With r²SCAN, we obtain for YSc₂Ga₂N₅ (yttrium scandium gallium nitride) (space group Imm2) (+0.8% [001] uniaxial strain) an electron effective mass m* of 0.36 m_0. With LDA, we obtain for ordered In₀.₅Ga₀.₅Se (space group P3̄m1) (-1.2% (0001) biaxial strain) an electron effective mass m* of 0.09 m_0. Calculations on SnSi9 (space group I-4) with GLLB-SC (remark: doubtful) yield an electron effective mass m* of 0.27 m_0. With AM05, we obtain for NaOH (space group R3m) an electron effective mass m* of 0.44 m_0. Calculations on SnSi₅Ge₆ (space group C2) (+2% [010] uniaxial strain) with GGA-PBE yield an electron effective mass m* of 0.13 m_0. With PBE+D3(BJ), we obtain for GeO₂ (space group P6₃/mmc) an electron effective mass m* of 0.33 m_0. With GGA-PBE, we obtain for Li₆SiMoO₈ (space group Pm) (-1.5% (001) biaxial strain) (remark: doubtful) an electron effective mass m* of 7.00 m_0. Calculations on ordered Hf₀.₂Zr₀.₈SSe (space group P3m1) with r²SCAN yield an electron effective mass m* of 0.57 m_0. Calculations on Li₂NbVF₆ (lithium niobium vanadium fluoride) (space group R3) (sheared by +3.38% between the [0001] and [112̄0] axes) with GGA-PBEsol (remark: doubtful) yield an electron effective mass m* of 2.23 m_0. Calculations on Cd₃Sc₂SiO₈ (space group Cm) (with the lattice vectors of Cd₃Ga₂SiO₈) with GGA-PBE yield an electron effective mass m* of 0.31 m_0. Calculations on KBiTiO4 (space group P4/nmm) with GGA-PBEsol yield an electron effective mass m* of 0.84 m_0. With r²SCAN+D3(BJ)-ATM, we obtain for Hf₂ZrGeO₈ (space group R3m) (remark: doubtful) an electron effective mass m* of 1.68 m_0. With r²SCAN, we obtain for an ultrathin sheet of CdBr₂ (cadmium bromide) an electron effective mass m* of 0.48 m_0. Calculations on ordered Sn₀.₅Si₀.₅ZrO₄ (space group Cmm2) with GGA-PBE yield an electron effective mass m* of 1.42 m_0. Calculations on ordered Sn₀.₂₅Ge₀.₇₅O₂ (space group Immm) (+1.2% [010] uniaxial strain) with PBE+D3 yield an electron effective mass m* of 0.20 m_0. With LDA, we obtain for an ultrathin sheet of PbSe (lead selenide) an electron effective mass m* of 0.11 m_0.